[all-electron r2SCAN ΔSCF on r2SCAN+rVV10 geometries] gaseous (dimethylamino)silane (SiH3(NMe2)), N atom (bonded to 2 C and Si), isolated molecule: ΔBE(N 1s) vs. gas-phase NH3 (reference N bonded to 3 H) = -1.19 eV
[LAK on r2SCAN geometries] ZnO (space group P63mc) with 1.39% As occupancy of the Zn sites (5.9×10²⁰ As atoms per cm³), periodic array of neutral dopants, at the undoped r2SCAN lattice, site symmetry m, no spin-orbit coupling (remark: the same calculation in HSE06 missed its lab check; another form is close in energy, and other methods may prefer it): calculated dopant-induced band-gap change ΔE_g between host-derived band edges = 0.138 eV